1. Mn4Ni2PdCu9 (P4/mmm): DFT-r2SCAN spin polarisation of a current along its best direction 37 %, largest altermagnetic splitting 0.73 eV, mean altermagnetic splitting 0.104 eV, lead of the best altermagnetic order over the best other 29.9 meV per magnetic atom
2. ZrMnPd6 (P4/mmm): DFT-r2SCAN (remark: not an altermagnet) spin polarisation of a current along its best direction 0.00 %, largest altermagnetic splitting 0.00 eV, mean altermagnetic splitting 0.000 eV
3. LiV2O3 (C2/m): r²SCAN+U spin polarisation of a current along its best direction 0.00 %, largest altermagnetic splitting 0.00 eV, mean altermagnetic splitting 0.000 eV
4. Fe3Rh4Ga (P42/mmc): DFT-r2SCAN (remark: not an altermagnet) spin polarisation of a current along its best direction 0.00 %, largest altermagnetic splitting 0.00 eV, mean altermagnetic splitting 0.000 eV
5. perovskite copper selenite (Pnma): r²SCAN+U+rVV10 (remark: not an altermagnet) spin polarisation of a current along its best direction 0.00 %, largest altermagnetic splitting 0.00 eV, mean altermagnetic splitting 0.000 eV
6. MnVO4 (P21): r²SCAN+U spin polarisation of a current along its best direction 0.00 %, largest altermagnetic splitting 0.00 eV, mean altermagnetic splitting 0.000 eV, lead of the best altermagnetic order over the best other -7.1 meV per magnetic atom
7. V25O32 (P1): r²SCAN+U (remark: not an altermagnet) spin polarisation of a current along its best direction 0.00 %, largest altermagnetic splitting 0.00 eV, mean altermagnetic splitting 0.000 eV
8. RuVO4 (I41md): r²SCAN+U (remark: not an altermagnet) spin polarisation of a current along its best direction 0.00 %, largest altermagnetic splitting 0.00 eV, mean altermagnetic splitting 0.000 eV